{"compound": "NaZnSO4F", "space_group": "C2/c", "system": "neutral Na vacancy, 32-atom cell", "method": "r²SCAN+D4", "calculated largest spacing between adjacent energy levels near the Fermi level [eV]": 5.435, "calculated energy of the lowest unoccupied state relative to the highest occupied state [eV]": 0.000}
{"compound": "HfZrPd4In2", "space_group": "P-6m2", "system": "(11-20) surface, 4.5 Å film", "method": "DFT (r2SCAN)", "calculated energy gap [eV]": 0.00}
{"compound": "Ba3O2(110) slab", "space_group": "I4_1md, No. 109", "system": "10.9 Å thin film", "method": "TM", "remark": "doubtful: it includes the strain energy of another functional's geometry", "specific surface energy [J m⁻²]": 0.30}
{"compound": "lanthanum stannate pyrochlore", "system": "Fe(Sn) center, 1 in every 8 substituted", "method": "PBEsol+DMFT", "largest long-lived d-shell local moment in the paramagnetic state [μ_B]": 3.922, "maximum instantaneous local moment of a d shell [μ_B]": 4.032}
{"compound": "LaScPd2Ga2(10-10) slab", "space_group": "P-3m1, No. 164", "system": "11.5 Å thin film", "method": "DFT (PBEsol)", "calculated energy gap [eV]": 0.00}
{"compound": "Zr2PtGe2", "space_group": "P4/mbm", "method": "DFT (r2SCAN)", "average DOS within approximately ±0.2 eV of the Fermi level [states/eV per atom]": 0.473}
{"compound": "GeSi2(110) slab", "space_group": "I4_1/amd, No. 141", "system": "film thickness: 5.5 Å, termination: H", "method": "hybrid DFT (HSE06)", "remark": "doubtful: the cells may differ in a second way, such as a distortion that only some of them made, so their differences needn't come from the stated change", "E_vac − E_CBM [eV]": 3.09}
{"compound": "BaLaAu2Sn2", "space_group": "P-3m1, No. 164", "method": "hybrid DFT (HSE06)", "average DOS within approximately ±0.2 eV of the Fermi level [states/eV per atom]": 0.474}
{"compound": "vanadium aluminum carbide MAX phase", "space_group": "P6_3/mmc, No. 194", "system": "S(C) center, 1 in every 8 substituted", "method": "hybrid DFT (HSE06)", "substitutional energy [eV]": 1.66}
{"compound": "V6MoFe", "space_group": "Pm-3, No. 200", "system": "neutral Va(Mo) center, 32-atom supercell", "method": "hybrid DFT (HSE06)", "average DOS within approximately ±0.4 eV of the Fermi level [states/eV per atom]": 0.757}
{"compound": "In3Ga5P7As", "space_group": "Cm, No. 8", "system": "neutral Va(In) center (site 2 of 3), 32-atom supercell, elemental reference states", "method": "DFT (PBEsol)", "remark": "doubtful: it relaxed to a cell whose proportions differ from the given one's by over 8%", "defect formation enthalpy ΔHf [eV]": 3.71}
{"compound": "BaLaPd2As2", "space_group": "P-3m1, No. 164", "system": "neutral Va(Ba) center, 24-atom supercell, elemental reference states", "method": "DFT (r2SCAN)", "defect formation enthalpy ΔHf [eV]": 4.36}